Computed values

Calculations on RuCp2 on bare Pd(111) (non-dissociative adsorption, θ = 0.95 nm⁻²) with r2SCAN+rVV10 (remark: partly dissociated, with a bond stretched by over 18%) yield a shortest bond from adsorbate Ru to surface Pd of 2.46 Å, a shortest bond from adsorbate C to surface Pd of 2.09 Å, a largest change in Ru-C bond length on adsorption of 2.202 Å, a largest change in C-C bond length on adsorption of 0.067 Å and a largest change in C-H bond length on adsorption of 0.019 Å.